DFT results

| Compound | Symmetry | System | Theory | Remark | Result |
|---|---|---|---|---|---|
| Ag4BiSb | F-43m, cubic | Sn-for-Bi substitution, 1 out of 4 | DFT (r2SCAN) | - | unit cell dimension a 7.972 Å; ⟨d⟩ from the doped site to its 16 NNs 3.302 Å; per-atom volume change ΔV/V_0 -0.644 % |
| Sr3Al2Ge2 | - | thin (010)-oriented layer, thickness ~7 Å, Ga replacing the outermost Al atoms | DFT (r2SCAN) | - | work function Φ 3.4 eV |
| Rb4AuICl2 | P2/m, monoclinic | O-for-Cl substitution (site 2 of 2), 1 out of 8 | SevenNet-l3i5 (machine-learned potential) | - | substitution energy 2.3 eV |
| Y2Sc4InN7 | R-3m, rhombohedral | neutral missing Sc atom (site 2 of 2), 42-atom cell, chemical potentials of the pure elements | DFT (PBEsol) | doubtful | defect formation enthalpy ΔH_f 9.6 eV |
| Pd3Ni3Sn2 | Pmmm | neutral Ni-on-Pd antisite (next to 4 Ni, 4 Pd and 4 Sn), 32-atom cell, from the pure elements | SevenNet-0 (machine-learned potential) | - | defect formation enthalpy ΔH_f 0.5 eV |
| Pt2Si | I4/mmm | Sb substituting for Pt, 25% Sb | hybrid DFT (HSE06) | - | density of states N(E) averaged over approximately E_F ± 0.4 eV 0.326 states/eV per atom |
| K3Au3As2 | R-3m, rhombohedral | neutral missing As atom, 32-atom cell, chemical potentials of the pure elements | hybrid DFT (HSE06) | doubtful: it includes the strain energy of another functional's geometry | defect formation enthalpy ΔH_f 2.6 eV |
| AgRh5Co6Al4 | Cm | - | DFT (PBEsol) | doubtful: the cell and its end members may not have kept one structure | formation energy referenced to the Pm phases of Rh3Co3Al2 and Ag3Co3Al2 18.36 meV per atom |
| Ta5Mo | P4/mmm, tetragonal | (110)-oriented surface, 4.6-Å-thick slab | hybrid DFT (HSE06) | - | calculated bandgap energy 0.0 eV |
| InB3P2As2 | Amm2, orthorhombic | - | BEEF-vdW | - | density of states N(E) averaged over approximately E_F ± 0.4 eV 0.046 states/eV per atom |
| Ba5SrZrO8 | Immm, orthorhombic | - | DFT (r2SCAN) | - | cell volume per atom 20 Å3/atom |
| Y8FeGa2 | C2/m | (110) surface, 9.5 Å film | WC | - | density of states N(E) averaged over approximately E_F ± 0.2 eV 1.255 states/eV per atom |